DFT results

According to r²SCAN+rVV10, Ag2InGaTe4 (space group I-42m) has a rms displacement along one axis at 0 K (Ag) of 0.054 Å, a rms displacement along one axis at 0 K (In) of 0.044 Å, a rms displacement along one axis at 0 K (Ga) of 0.047 Å and a rms displacement along one axis at 0 K (Te) of 0.043 Å.